## ordered Sr0.25Ca0.75Te [Cmmm, orthorhombic]
r2SCAN+rVV10 results
electron mass (along b): 0.36 m_e
electron mass (along a): 0.38 m_e
electron mass (along c): 0.38 m_e